DFT results

At the DFT-LDA level, VIr₅ (Cmmm) shows a near-Fermi-level density of states (DOS, window half-width ≈ 0.4 eV) of 0.755 states/eV per atom.
At the DFT-LDA level, Pd3Si (C2/m) shows a near-Fermi-level density of states (DOS, window half-width ≈ 0.4 eV) of 0.280 states/eV per atom.